1. atomic H adsorbed on Ru(0001), with a quarter layer of O in hcp hollows (2×2), coverage 0.99 per nm²: RPBE shortest H-Ru bond length between adsorbate and surface 1.88 angstrom